Task: estimate the r2SCAN+rVV10 result for KSc4Zr4Nb2C9F2 in R-3m.
Answer: density 5.35 g/cm3, formation energy ΔE_cp relative to the most competing phases 63 meV per atom, cohesive energy 6.98 eV per atom and electronic density of states at the Fermi level N(E_F) 0.14 per eV per atom